formula & system & theory & remark & sphere-projected s population difference for the same atom (defective minus defect-free) \\
\hline
amorphous In-Ga-Zn oxide (In:Ga:Zn = 10:1:1) & In atom (with a share of the trapped electrons; neighbours O at 2.15, 2.17 and 2.22 Å; nearest metal In at 2.98 Å; 1.74 Å from the defect) at an O vacancy holding one H (charge -1; as H on metal; the missing O was bonded to 4 In; nearest metals In at 1.7 Å, In at 1.9 Å, In at 2.6 Å, In at 2.6 Å and In at 4.0 Å) & r²SCAN & a learned potential made the glass; it may ionize in a larger cell; metals trap two of the electrons, and in HSE06 such forms are almost never as stable as charge +1 & 0.13 \\
amorphous In-Ga mixed oxide with a molar In-to-Ga ratio of 1:2 & In atom (with a share of the trapped electrons; neighbours O at 2.14, 2.15, 2.18 and 2.32 Å; nearest metal Ga at 2.68 Å; 4.67 Å from the defect) at an O vacancy holding one H (charge -1; as H on metal; the missing O was bonded to 3 Ga; nearest metals Ga at 2.0 Å, Ga at 2.0 Å, Ga at 2.6 Å, In at 3.2 Å and Ga at 3.3 Å) & r²SCAN & a learned potential made the glass; metals trap two of the electrons, and in HSE06 such forms are almost never as stable as charge +1 & 0.13 \\
amorphous In-Ga-Zn oxide (In:Ga:Zn = 5:1:6) & Zn atom (with a share of the trapped electrons; neighbours O at 2.00, 2.24 and 2.26 Å; H at 1.67 Å; nearest metal Zn at 2.46 Å; 1.67 Å from the defect) at an O vacancy with one H 2.7 Å away (charge -1; as H on metal; the missing O was bonded to 1 In and 3 Zn; the metals nearest to the vacant site are Zn at 1.6 Å, Zn at 1.8 Å, In at 2.0 Å, Zn at 2.2 Å and Zn at 3.1 Å) & r²SCAN & a learned potential made the glass; it may ionize in a larger cell; metals trap two of the electrons, and in HSE06 such forms are almost never as stable as charge +1 & 0.07 \\
amorphous In-Ga mixed oxide with a molar In-to-Ga ratio of 3:1 & In atom (with a share of the trapped electrons; neighbours O at 2.14, 2.16, 2.33 and 2.48 Å; nearest metal In at 2.90 Å; 4.56 Å from the defect) at interstitial H (charge -1; as a hydroxyl; nearest metals Ga at 2.4 Å, In at 2.4 Å, In at 2.5 Å, In at 2.7 Å and In at 3.5 Å) & r²SCAN & a learned potential made the glass; metals trap two of the electrons, and in HSE06 such forms are almost never as stable as charge +1; includes a lasting rearrangement of the glass & 0.21 \\